Crystal	Symmetry	System	Functional	Remark	Result
Cd₈O₂SeS₅	Pm	-	r2SCAN	-	directionally averaged hole effective mass (harmonic mean) 0.395 mₑ; mixing enthalpy with respect to Pmn21 Cd₄OS₃ and Pmn21 Cd₄OSe₃ 0.132 meV atom⁻¹
delafossite AgAlO₂	R3̄m	Co substitutional on Al (CoAl), 1-in-16 replacement	r2SCAN+rVV10	-	substitutional energy 4.72 eV
BaAgSbSe₃	P2₁/m	-	PBEsol	-	lattice parameter a 8.525 Å; lattice parameter b 4.230 Å; unit cell dimension c 9.360 Å; density ρ 6.158 g cm⁻³; ⟨d_NN⟩ 2.814 Å; cell angle beta (conventional cell) 105.2 degrees
CaRhSi	P4/nmm	(100) surface, 6.1 Å film	rev-vdW-DF2	doubtful	density of states within about 0.2 eV of the Fermi energy 0.670 states/eV per atom
TaMo₃Se₈	P6̄m2	Bi substitutional on Se (BiSe) (site 3 of 4), x_Bi = 3.12%	vdW-DF-C09	-	density of states within about 0.4 eV of the Fermi energy 0.300 states/eV per atom
BaIrPtGa₂	P4/nmm	(100) surface plane, slab thickness = 4.4 Å	HSE06	doubtful: it includes the strain energy of another functional's geometry	γ_surf 0.97 J/m2
MgAg₂SiSe₄	I4̄2m	Cu substitutional on Ag (CuAg), x_Cu = 25%	r2SCAN	-	calculated widest gap in the density of states around E_F 1.098 eV; calculated ε(lowest unoccupied) − ε(highest occupied) 1.098 eV
CuInSiO₄	Imma	Ga substitutional on Si (GaSi), 1-in-6 replacement	r2SCAN+D3(BJ)	-	M_tot per cell 1 μ_B; highest spin magnetic moment among all atomic sites 0.302 μ_B
Ba₂S	P4/nmm	-	rev-vdW-DF2	-	density of states within about 0.4 eV of the Fermi energy 0.820 states/eV per atom
NaZr2AsTe2	R-3m	(11-20) surface, 5.9 Å film	PBEsol	-	γ_surf 0.90 J/m2
Ta₅Mo	P3̄m1	(101̄0) surface plane, slab thickness = 12.0 Å	HSE06	-	density of states within about 0.2 eV of the Fermi energy 0.892 states/eV per atom
RbCdInCl₆	P312	(112̄0) surface plane, slab thickness = 13.3 Å	HSE06	-	ionization potential (IP) 8.33 eV